Simulation summary

Formula  Space group  System  Theory  Theoretical minimum direct band gap [eV]
SrSiCl6  Fm-3m  on the lattice of BaSiCl6  TASK  4.410